Calculations on ScCo2Cd (C2/m) with DFT (r2SCAN) yield a magnetization M of 0.43 Bohr magnetons per atom. Calculations on tetragonal ordered Co2Ge0.5Si0.5 (P4/mmm, #123) with DFT (r2SCAN) yield a magnetization M of 0.46 Bohr magnetons per atom.